compound  space group  case  method  remark  result
aluminum nitride (AlN)  P42/mnm  (110) face, 5.6 Å thin film  HSE06 hybrid DFT  -  mean nearest-neighbor separation 1.775 Å; height difference between the highest and lowest nuclei in the film 3.584 Å; shortest interatomic distance 1.744 Å
Au4Er(110) surface  I4/m  9.4 Å thin film  DFT (PBEsol)  -  mean nearest-neighbor separation 2.867 Å; height difference between the highest and lowest nuclei in the film 8.208 Å; shortest interatomic distance 2.820 Å
Pd5V(010) surface  Cmmm  22.8 Å thin film  r2SCAN meta-GGA  -  mean nearest-neighbor separation 2.695 Å; height difference between the highest and lowest nuclei in the film 21.20 Å; shortest interatomic distance 2.660 Å
Sc2Te3  C2/m  (010) surface, 6.1 Å film  HSE06 hybrid DFT  -  mean nearest-neighbor separation 2.821 Å; height difference between the highest and lowest nuclei in the film 4.204 Å; shortest interatomic distance 2.780 Å
iron metagermanate clinopyroxene(001) surface  -  10.0 Å thin film  r2SCAN meta-GGA  -  mean nearest-neighbor separation 1.791 Å; height difference between the highest and lowest nuclei in the film 9.014 Å; shortest interatomic distance 1.710 Å
dicobalt germanide (Co2Ge)  P4/nmm  (001) face, 5.8 Å thin film  r2SCAN meta-GGA  -  mean nearest-neighbor separation 2.476 Å; height difference between the highest and lowest nuclei in the film 3.484 Å; shortest interatomic distance 2.473 Å
TiMnSb  P63/mmc  (11-20) surface, 4.5 Å film  DFT (PBEsol)  doubtful  mean nearest-neighbor separation 2.654 Å; height difference between the highest and lowest nuclei in the film 2.964 Å; shortest interatomic distance 2.593 Å
Ti6CBi2(101) surface  I4/mmm  4.8 Å thin film  DFT (PBEsol)  -  mean nearest-neighbor separation 2.267 Å; height difference between the highest and lowest nuclei in the film 3.301 Å; shortest interatomic distance 2.051 Å
Ga2Pt2Ca  -  slab cut parallel to the (100) plane, about 8 Å thick, orientation given in the ordered crystal's axes, with strontium in place of the outermost calcium  DFT (PBEsol)  -  mean nearest-neighbor separation 2.620 Å; thickness d from the bottommost to the topmost atom 6.219 Å; substituent–host NN distance in the slab 3.141 Å
Ba2CuN2  I4/mmm  (100) surface, 6.0 Å film  r2SCAN meta-GGA  -  mean nearest-neighbor separation 2.114 Å; height difference between the highest and lowest nuclei in the film 3.940 Å; shortest interatomic distance 1.767 Å
BiCuCa(010) surface  Pnma  9.2 Å thin film  DFT (PBEsol)  -  mean nearest-neighbor separation 2.773 Å; height difference between the highest and lowest nuclei in the film 7.297 Å; shortest interatomic distance 2.697 Å
Ir6CoGa5  Immm  (001) surface, 19.1 Å film  DFT (PBEsol)  -  mean nearest-neighbor separation 2.548 Å; height difference between the highest and lowest nuclei in the film 17.59 Å; shortest interatomic distance 2.484 Å